At the PBEsol on rescaled r2SCAN geometries level, a free-standing 0.68 nm thick (11-20) film of Ru [P63/mmc] (5 atomic layers, with 5 N atoms/nm² adsorbed in an ordered layer on the top face) (remark: functionals differ widely on its moments) shows a density of states at the Fermi energy per conductor atom of 1.25 states/(eV atom). According to r2SCAN on PBEsol geometries, copper atoms randomly occupying tungsten lattice sites in W [#229] (12.0 per 100 lattice sites) has a density of states at the Fermi level of 0.48 states/(eV atom). At the LDA on PBEsol geometries level, randomly placed Ga atoms on Al sites in NiAl [Pm-3m] (6.1 per 100 lattice sites, or 12% of the Al sites) shows a density of states at the Fermi level of 0.39 states/(eV atom).